Simulation summary

MACE-MPA-0 (machine-learned potential) predicts that Fe4CoIr7 (Cmmm) (remark: not the ground state) has a ΔE_f of 0.0 eV atom⁻¹.
SevenNet-0 (machine-learned potential) gives Ba2CrWNi2As4 (C222) (m/n superlattice, m = 2, n = 2) a ΔE_f of -0.6 eV atom⁻¹.
r2SCAN meta-GGA gives Hf4CN2 (I-4m2) a ΔE_f of -1.5 eV atom⁻¹.
SOGGA gives VMoB3 (C2/m) (m/n superlattice, m = 2, n = 2) a ΔE_f of -0.7 eV atom⁻¹.
DFT (PBEsol) predicts that CsKNbVN4 (Pmm2) (m/n superlattice, m = 2, n = 2) has a ΔE_f of -0.8 eV atom⁻¹.
HSE06 hybrid DFT gives BaSrLa2N2O2 (R3m) (m/n superlattice, m = 2, n = 2) a ΔE_f of -2.0 eV atom⁻¹.
optPBE-vdW predicts that SbGaSe2Te (R3m) (remark: doubtful: it includes the strain energy of another functional's geometry) has a ΔE_f of -0.2 eV atom⁻¹.
PET-OMat-S (machine-learned potential) gives Co4ZrTiSi4 (P4/mmm) (m/n superlattice, m = 1, n = 1) a ΔE_f of -0.7 eV atom⁻¹.
TM gives SrNiSnGe2 (I4mm) (remark: doubtful: it includes the strain energy of another functional's geometry) a ΔE_f of -0.5 eV atom⁻¹.
SevenNet-0 (machine-learned potential) predicts that Ir2Co3Ni3 (Pmn2_1) (m/n superlattice, m = 2, n = 2) has a ΔE_f of 0.1 eV atom⁻¹.
DFT (PBEsol) predicts that Cs2PdBi2 (Cmcm) has a ΔE_f of -0.4 eV atom⁻¹.
DFT (PBEsol) gives MoWB2O8 (P-4) (2 + 2 superlattice) a ΔE_f of -1.9 eV atom⁻¹.